Simulation summary

formula  space group  system  measured  functional  result
CsBrClF  Cm  -  -  HSE06, on the structure from r2SCAN, of the electrons alone, at long wavelengths  n_HSE06 1.651; birefringence Δn calculated with HSE06 0.381
PdZr2Se2S2  Pm  -  -  DFT (r2SCAN)  calculated smallest direct band-gap energy E_g,dir 0.66 eV
ThMn2Si2  I4/mmm  -  -  DFT (r2SCAN)  calculated bandgap energy 0.00 eV
RbNa3Mg4F12  Pmc2_1  -  -  DFT (r2SCAN)  ΔH_f -3.50 eV per atom
Hg2AsCl  Pmma  -  -  r2SCAN with spin-orbit coupling  electronic band gap E_g at the r²SCAN+SOC level 0.79 eV
NaBaIr4As4  Cmmm  -  -  r2SCAN+rVV10  ΔH_f -0.58 eV per atom
La3PSe3  Pm-3m  -  -  DD-r2SCANH with spin-orbit coupling  excess of the smallest direct bandgap over the fundamental bandgap at the DD-r2SCANH level 0.29 eV
LiPtCu  P3m1  -  -  DFT (PBE)  ΔH_f -0.26 eV per atom
Rb2Sb4O7  P-1  -  -  DFT (r2SCAN)  electron density-of-states effective mass 1.20 m0; effective electron mass m_n* in the direction of lowest mass 0.46 m0; maximum directional electron effective mass 2.94 m0; vertical energy gap from the conduction band edge to the next band up 0.73 eV; hole density-of-states effective mass 5.10 m0; m_h* along the lightest direction 2.36 m0
NaYSi2  Amm2  -  -  DFT (r2SCAN)  density 3.17 g/cm^3; energy above the convex hull of competing phases 61 meV/atom; energy of cohesion 4.07 eV per atom; DOS at the Fermi level 0.17 per eV per atom
ScRhH  P4/mmm  -  -  DFT (PBEsol)  logarithmically averaged phonon energy ħω_log 23.1 meV; electron–phonon coupling constant times mean square phonon energy 705 meV²
LaAgSn2  P4/mmm  -  -  DFT (r2SCAN)  total magnetic moment per atom 0.00 μB/atom
PdH  P6_3mc  -  -  DFT (r2SCAN)  logarithmically averaged phonon energy ħω_log 22.8 meV; intrinsic London penetration depth calculated with r²SCAN 36 nm; clean-limit coherence length (r2SCAN) 402 nm; r2SCAN superconducting gap anisotropy on the Fermi surface 82 %; r2SCAN-calculated λ × mean-squared phonon energy 1821 meV²
YIrGe  Pnma  -  -  DFT (r2SCAN)  degree of current spin polarization (negative when minority-spin dominated) 0.0 %; lowest intraband plasma frequency over all polarization directions 2.11 eV; largest principal value of the plasma frequency tensor 2.93 eV; resistivity scaling figure of merit ρ_0 × λ 29.7 10⁻¹⁶ Ω m²; best-axis resistivity scaling figure of merit ρ_0 × λ 23.1 10⁻¹⁶ Ω m²; (ρλ)_max (worst axis) 40.3 10⁻¹⁶ Ω m²
PtB  P-3m1  -  -  time-dependent LDA  main EELS peak energy (TDDFT) 29.7 eV
LiTlHPO3  C2  -  -  r2SCAN+rVV10  total magnetic moment per atom 0.00 μB/atom
Ce3TiBi5  P6_3/mcm  -  -  PBEsol, quasi-harmonic to first order  orientationally averaged linear TEC α at T = 300 K (GGA-PBEsol) 14.5 ppm/K; average linear thermal expansion coefficient from 300 to 1000 K calculated with PBEsol 15.4 ppm/K; average Grüneisen parameter at 300 K (PBEsol) 1.73; PBEsol temperature derivative of pressure at constant volume at 300 K 2.72 MPa/K
Ba2Mo3As3  P-6m2  -  -  r2SCAN+rVV10, from the Fermi surface  mean intraband plasma frequency 1.76 eV
Ga4As3SCl  Pmn2_1  temperature: 300, bands: hse06, carriers: electrons, doping: 19  -  perturbation theory (r2SCAN)  ε_∞ (AMSET input) 7.6
Bi2O2(TeO3)  Aem2  -  refractive index 2.35 (smirnite, at 589 nm, least principal value)  r2SCAN, of the electrons alone, at long wavelengths  n_max − n_min 0.067; optical refractive index 2.259
KNa2Bi  Fm-3m  -  -  hybrid DFT (HSE06)  calculated smallest direct band-gap energy E_g,dir 0.54 eV
LiMnSb  P4/nmm  -  -  DFT (r2SCAN)  total magnetic moment per atom 0.00 μB/atom
Ti2Os  I4/mmm  -  -  DFT (r2SCAN)  density 10.33 g/cm^3; energy of cohesion 6.36 eV per atom; DOS at the Fermi level 1.04 per eV per atom
Li2PdP  R3m  -  -  DFT (r2SCAN)  r2SCAN square-wire resistivity ρ (w = 8 nm, T = 300 K) 22.4 micro-ohm cm